a shorted capacitor of wurtzite Al0.67Sc0.33N (0001) between Pt(111) electrodes, 8 cation planes thick, ordered alloy with zigzag chains of the rarer cation, fcc Pt strained to fit the film, abrupt single-domain model, with Hf in place of all the outermost cations at its top interface, polarized away from the top interface, planes counted from the interface that the polarization points away from / r2SCAN+rVV10 (remark: not checked against measurements) / layer-projected DOS at the Fermi energy, cation layer 7: 0.013 per eV per cation / layer-projected DOS at the Fermi energy, cation layer 8: 0.021 per eV per cation